Simulation summary

Q: What does PBE give for Li1 Mo2 Na1 O4 (C2/m) (remark: doubtful)?
A: The DOS within ~0.2 eV of E_F is 0.113 states/eV per atom.

Q: What does PBEsol give for Au2 Ga2 Se1 Te3 (Pmm2) (at 4.5 gigapascals)?
A: The DOS within ~0.2 eV of E_F is 0.384 states/eV per atom.

Task: estimate the BLYP result for Ti2BiAlO6 (P4/mmm) (at 7.5 GPa).
Answer: DOS within ~0.2 eV of E_F 0.094 states/eV per atom

Q: What does WC give for AuIn3 (I4/mmm)?
A: The DOS within ~0.2 eV of E_F is 0.455 states/eV per atom and the mean Fermi velocity ⟨v_F⟩ is 12.61 10⁵ m/s.

Q: What does r2SCAN give for P1 W1 (P6̄m2) (in the unit cell of NbP)?
A: The DOS within ~0.2 eV of E_F is 0.418 states/eV per atom and the mean Fermi velocity ⟨v_F⟩ is 6.280 10⁵ m/s.

Task: estimate the PBE result for Au1 Ni1 Sn8 (C222) (uniaxial strain ε = -1.5% along [010]).
Answer: DOS within ~0.2 eV of E_F 0.368 states/eV per atom

Q: What does LDA give for Ni1 Pt3 Si4 (Pm)?
A: The DOS within ~0.2 eV of E_F is 0.280 states/eV per atom.

Task: estimate the PBEsol result for BaCd4La (F-43m) (+1.5% uniaxial strain along [001]).
Answer: DOS within ~0.2 eV of E_F 0.689 states/eV per atom, strain-induced change in total energy 0.921 meV atom⁻¹ and axial stress under uniaxial loading (tensile positive) 0.886 GPa

Q: What does PBE give for Al4 Ni3 Pt1 (Pm)?
A: The DOS within ~0.2 eV of E_F is 0.363 states/eV per atom.

Q: What does PBE give for CrMoRu6 (Pmm2) (on the lattice of CrMoNi6)?
A: The DOS within ~0.2 eV of E_F is 0.797 states/eV per atom.

Q: What does r2SCAN give for Co1 Mo1 (P6̄m2) (in the unit cell of MoRu)?
A: The DOS within ~0.2 eV of E_F is 1.128 states/eV per atom, the mean Fermi velocity ⟨v_F⟩ is 3.498 10⁵ m/s, the spin polarisation near the Fermi level is -20.76 % and the largest on-site spin moment is 1.531 μ_B.

Q: What does PBE give for TaC (Fm-3m) (on the lattice of ZrC)?
A: The DOS within ~0.2 eV of E_F is 0.373 states/eV per atom and the mean Fermi velocity ⟨v_F⟩ is 8.494 10⁵ m/s.

Task: estimate the SCAN result for ThCr2Si2-type BaRu₂As₂ ((001) biaxial strain, ε = -2.25%).
Answer: DOS within ~0.2 eV of E_F 0.382 states/eV per atom, strain-induced change in total energy 12.78 meV atom⁻¹ and mean biaxial stress (tension positive) -4.030 GPa

Q: What does revTPSS give for Fe2 Mn1 (P3̄m1) ((0001) biaxial strain, ε = +1.5%)?
A: The DOS within ~0.2 eV of E_F is 1.075 states/eV per atom, the mean Fermi velocity ⟨v_F⟩ is 3.048 10⁵ m/s, the spin polarisation near the Fermi level is 51.87 % and the largest on-site spin moment is 2.133 μ_B.

In experiments on MnSi (P213), the ordered moment is 0.4 μB (B20, for Mn, approximate, low-temperature helical phase).
Task: estimate the PBEsol result for B20 MnSi (P2₁3).
Answer: DOS within ~0.2 eV of E_F 0.673 states/eV per atom, spin polarisation near the Fermi level -38.55 % and largest on-site spin moment 0.924 μ_B

Q: What does PBEsol give for HfNbN2 (P-6m2) (+1.5% biaxial strain in the (0001) plane)?
A: The DOS within ~0.2 eV of E_F is 0.403 states/eV per atom and the mean Fermi velocity ⟨v_F⟩ is 4.325 10⁵ m/s.

Q: What does TPSS give for Ir3 La1 Si2 (P6/mmm)?
A: The DOS within ~0.2 eV of E_F is 0.241 states/eV per atom.

Q: What does LDA give for As1 Ba1 P1 Sn2 (P4mm) (remark: doubtful)?
A: The DOS within ~0.2 eV of E_F is 0.428 states/eV per atom.

Task: estimate the PBEsol result for a 2D form of S1 Sn1 Te1.
Answer: DOS within ~0.2 eV of E_F 0.423 states/eV per atom

Q: What does PW91 give for a 2D form of Cl6 Ir1 Ru1?
A: The DOS within ~0.2 eV of E_F is 0.863 states/eV per atom, the spin polarisation near the Fermi level is -93.14 % and the largest on-site spin moment is 0.682 μ_B.

Task: estimate the PBEsol result for HfNb4N5 (I4/mmm) (at 3 GPa).
Answer: DOS within ~0.2 eV of E_F 0.373 states/eV per atom

Task: estimate the WC result for Co1 Cu1 (P3m1) (+1.5% (0001) biaxial strain, out-of-plane dimension fixed).
Answer: DOS within ~0.2 eV of E_F 0.723 states/eV per atom, spin polarisation near the Fermi level -53.27 % and largest on-site spin moment 1.676 μ_B

Task: estimate the PBEsol result for Ag2 Na1 (Fd3̄m) (at 2.5 gigapascals).
Answer: DOS within ~0.2 eV of E_F 0.264 states/eV per atom, arithmetic mean of the Voigt and Reuss shear moduli 32.24 GPa, E_VRH 84.08 GPa, elastic stiffness c11 102.6 GPa, elastic stiffness c12 55.90 GPa and elastic stiffness c44 40.00 GPa

Q: What does PBE+rVV10L give for Ag1 Au2 Cu1 Sn2 (Immm)?
A: The DOS within ~0.2 eV of E_F is 0.352 states/eV per atom.

Q: What does r2SCAN give for PbVO2S (P4/mmm)?
A: The DOS within ~0.2 eV of E_F is 0.253 states/eV per atom, the spin polarisation near the Fermi level is 84.17 % and the largest on-site spin moment is 1.189 μ_B.

Task: estimate the vdW-DF-C09 result for BaSnNb2O6 (P4/mmm).
Answer: DOS within ~0.2 eV of E_F 0.304 states/eV per atom

Q: What does WC give for Hf1 Mo1 N2 (P6̄m2)?
A: The DOS within ~0.2 eV of E_F is 0.443 states/eV per atom and the mean Fermi velocity ⟨v_F⟩ is 4.754 10⁵ m/s.

Task: estimate the PBEsol result for C1 N1 Zr2 (R3̄m) (uniaxial strain ε = -0.75% along [112̄0]).
Answer: DOS within ~0.2 eV of E_F 0.251 states/eV per atom, mean Fermi velocity ⟨v_F⟩ 8.216 10⁵ m/s, strain-induced change in total energy 0.955 meV atom⁻¹ and axial stress under uniaxial loading (tensile positive) -3.248 GPa

Q: What does PBE+D3(BJ) give for Nb1 S2 (P3̄m1) ((0001) biaxial strain, ε = +3%)?
A: The DOS within ~0.2 eV of E_F is 0.665 states/eV per atom, the mean Fermi velocity ⟨v_F⟩ is 4.162 10⁵ m/s, the strain-induced change in total energy is 18.71 meV atom⁻¹ and the mean biaxial stress (tension positive) is 5.307 GPa.

Task: estimate the r2SCAN+rVV10 result for Cd1 Hg2 S4 Sn1 (Pmmm).
Answer: DOS within ~0.2 eV of E_F 0.172 states/eV per atom

Q: What does LDA give for Cd2SeTe (R-3m)?
A: The DOS within ~0.2 eV of E_F is 0.342 states/eV per atom and the mean Fermi velocity ⟨v_F⟩ is 4.936 10⁵ m/s.

Task: estimate the PBE result for In4 Sn1 (C2/m) ((001) biaxial strain, ε = -0.75%).
Answer: DOS within ~0.2 eV of E_F 0.450 states/eV per atom and mean biaxial stress (tension positive) -0.655 GPa